First-principles data

compound, method, result
"Zr3Si5 on Si, 2/3 Al in plane 1, doped to 3 × 10²⁰ cm⁻³", our DFT code (PBE), work of separation 2.56 J m⁻²; depth at which the Fermi level lies in the slab's own bands 0.00 eV; log₁₀ ρc (n-type) -9.16 Ω cm²; log₁₀(p-type contact resistivity ρc) -8.83 Ω cm²
"TiN on 2.1 nm HfO2 and 0.5 nm SiO2, cap plane with 1 Al and 2 Zr, oxygen plane with 3 vacant, contact plane with 4 vacant, second plane with 1 C", PBEsol rigid separation, work of separation 9.42 J m⁻²
Σ5(210) symmetric tilt grain boundary of W doped with B, PBE, work of separation 5.53 J m⁻²; embrittlement energy -1.02 eV per solute; E_seg (weakest-bound solute) -4.45 eV; excess free volume per unit boundary area 0.464 angstrom
MoC/HfO2 (2.5 nm)/SiO2 (0.7 nm) with 1 Sc in the cap plane, PBE, work of separation 2.88 J m⁻²
WC on 2.8 nm HfO2 and 0.4 nm SiO2, PBEsol rigid separation, work of separation 2.51 J m⁻²
rhenium Σ7(21-30) grain boundary co-doped with boron and carbon, VASP (PBEsol), work of separation 5.88 J m⁻²; embrittlement energy -0.468 eV per solute; excess free volume per unit boundary area 0.349 angstrom
"HfN/HfO2/SiO2 (t_HfO2 = 2.4 nm, t_SiO2 = 0.5 nm, O plane with 2 N)", PBEsol, work of separation 6.06 J m⁻²
"TiC gate on 3 nm HfO2 over a 0.7 nm SiO2 interlayer (3 O-plane and 4 contact-plane sites vacant, 2 O incorporated in the second plane)", PBEsol rigid separation, work of separation 9.52 J m⁻²
CoSi2-contacted silicon with a type-B interface and 1/3 P occupancy of plane 1 at a doping level of 2.5×10²⁰/cm³, PBEsol, work of separation 2.63 J m⁻²
"TaC on 2.1 nm HfO2 and 0.5 nm SiO2, oxygen plane with 3 N, contact plane with 3 Ru", PBEsol rigid separation, work of separation 6.09 J m⁻²